First-principles data

single Co adatom on Cu(111) with 0.25 ML Mn substituted into the top layer by RPBE (remark: not checked against measurements; the added element's arrangement is assumed) -> lowest hopping diffusion barrier 0.057 eV